Calculated properties

compound  space group  method  net spin moment [μ_B/atom]
AgRuTaO6  P312  rMS-RPBEl  0.22